r2SCAN-D4//ωB97X-D3(BJ) gives the gas-phase ion-pair formation e⁻ + Si(OMe)3(OAc) → Si(OMe)2(OAc)⁺ + OCH3⁻ + e⁻ (remark: not checked against measurements) a thermodynamic threshold (T = 0 K) of 8.91 eV.
ωB97M-V//ωB97X-D3(BJ) gives gaseous Mo(OH)3 (name: trihydroxomolybdenum) a Mo 4d contribution to the orbital from which the electron is removed in vertical ionisation of 73 %, an O 2p contribution to the orbital from which the electron is removed in vertical ionisation of 16 %, a Mo 5s contribution to the orbital from which the electron is removed in vertical ionisation of 5 % and a root-mean-square radius of the orbital emptied on vertical ionisation of 1.4 angstrom.
PBEsol predicts that Al–vacancy pair on the Pt sublattice in platinum dialuminide (Fm-3m) (remark: the same calculation in r2SCAN missed its lab check on diffusion in compounds; a lower path may exist) has an E_mig of 2.17 eV and a Q (formation plus migration), stoichiometric crystal at 300 °C of 4.93 eV.
RPBE ΔSCF on r2SCAN+rVV10 geometries gives a C atom (in C10H10ClHf; bonded to H, 2 C and Hf; one of 8 alike) of reacted HfCp2Cl2 (split into C10H10ClHf (on Ru) and Cl (on Ru)) on adsorbate-free Ru (0001) facet (adsorption density 0.99 nm⁻²) (remark: not checked against measurements; other products may be lower; a charge-transfer final state, so the main line may lie higher) a core-level C 1s binding-energy shift (relative to C bonded to H, 2 C and Hf in gaseous HfCp2Cl2, after adding the adsorbate-free surface's work function) of -0.94 eV.